Calculated properties

According to r²SCAN ΔSCF on r²SCAN+rVV10 geometries, an O atom (in C4H13N2O3Si; bonded to O and C) of the adsorbed product of the step O-SiH(NMe2)2* + O3 → O-SiH(NMe2)(NMeCH2-OOOH)* (earlier: SiH(NMe2)3 binds at O-H and loses NMe2 as HNMe2) on (101) surface of α-cristobalite SiO<sub>2</sub> with a single-silanol density of 4.9 nm⁻² (adsorption density 0.61 nm⁻²) (remark: not checked against measurements; the product may have lower forms; less sure, as electrons probably drifted into a level that the hole pulls down) has a BE(O 1s) − BE(O 1s, O bonded to O in O<sub>3</sub> gas) of -2.85 eV and a final-state contribution to the O 1s core-level shift relative to O bonded to O in gas-phase O<sub>3</sub> of -1.78 eV.
At the harmonic transition-state theory on rev-vdW-DF2 level, HCOOH* → COOH* + H* on acac-precovered Ir(111) (3.1 acac/nm²) (1.61 nm² cell, acac: acetylacetonate) (remark: this method missed its lab check on clean surfaces' barriers; the layer rearranges into a lower form than its reference; the layer has a lower arrangement that the search missed; counts from the reactant's rearranged layer; the top may be too high, as its layer is in a higher form than the reactant's; the search may have missed a lower arrangement of the layer) shows a log10 of the forward rate constant in s⁻¹ at 200 °C of 5.1, a log10 of the forward rate constant in s⁻¹ at 300 °C of 6.2 and a log10 of the forward rate constant in s⁻¹ at 400 °C of 6.9.
At the RPBE//rev-vdW-DF2 level, PFO* dissociation to PF* + O* at the (100) surface of rhodium shows an activation barrier relative to the adsorbed reactant of 1.17 eV.
According to r²SCAN, a Pt<sub>i</sub> center in zincblende boron phosphide (F-43m) has a net atomic charge of Pt from Bader analysis, defect charge state +2 of -0.56 e, a net atomic charge of Pt from Bader analysis, defect charge state +1 of -0.53 e and a net atomic charge of Pt from Bader analysis, defect charge state 0 of -0.60 e.